Simulation summary

tetragonal BaMgTiSe4 (space group #125) / r2SCAN+SOC / calculated smallest direct gap 2.288 eV
rhombohedral ScInS2 (space group #166), (0001)-plane biaxial strain: -0.5% / SCAN0 / calculated smallest direct gap 3.287 eV
rhombohedral ordered In0.6Al0.4As (space group #160), under 4 GPa pressure / r2SCANh / calculated smallest direct gap 1.499 eV
TiZr3SSe7 (space group P3m1) / HSE06+D3(BJ) / calculated smallest direct gap 0.711 eV
RbK2LaCl6 (space group R3) / r2SCANh / calculated smallest direct gap 6.728 eV
orthorhombic InTaO4 (space group #65), +3% shear deformation between [010] and [100] / HISS / calculated smallest direct gap 4.990 eV
zinc-blende MgSe (space group #216), (111)-plane biaxial strain: +2.4% / TM / calculated smallest direct gap 2.652 eV [measured: unstrained MgSe (zincblende, F-43m): band gap = 4.0 eV]
InAl3PAs3 (space group Pmm2) / PBEsol / calculated smallest direct gap 1.218 eV
In5Sb3Se3 (space group Pmm2) / LAK / calculated smallest direct gap 0.433 eV
rhombohedral ordered Mg0.4Hg0.2Zn0.4Se (space group #160) / r2SCAN+SOC / calculated smallest direct gap 0.940 eV
YSc6AlN8 (space group Cmmm) / evGW0@r2SCAN / calculated smallest direct gap 1.092 eV
monoclinic CaTl2I4 (space group #12), under 1 GPa pressure / HSE06 / calculated smallest direct gap 3.766 eV